Crystal  Case  Method  Remark  Result
Si dangling bond with one O and two Si back-bonds near the interface of SiO2 on Si(001) (model 3)  0.7 Å into the Si from interface 2, total charge +1, reaction: Si-H + H in a bond of the channel → bare Si + H2  r2SCAN  one path at one site in one model; the H2 is bound to the site; the same calculation in HSE06 missed its lab check  initial-state energy relative to the isolated neutral dangling bond, gas-phase H2 and a hole at the Si valence-band maximum -0.25 eV; energy of the activated complex (ref. neutral DB alone, H2(g) and one hole at the Si VB edge) 0.75 eV; relative energy of the final state (zero = isolated neutral dangling bond + H2 gas + hole at E_V of Si) 0.18 eV
a Si dangling bond (backed by three Si) near the interface of HfSiO4 on Si(001)  0.6 Å into the Si from interface 1, the upper (001) face of Si against HfSiO4, total charge +1, reaction: Si-H + H on an anion → bare Si + H2  r2SCAN  one path at one site in one model; the H2 is bound to the site; the reactants have a lower arrangement; the same calculation in HSE06 missed its lab check  initial-state energy relative to the isolated neutral dangling bond, gas-phase H2 and a hole at the Si valence-band maximum -0.31 eV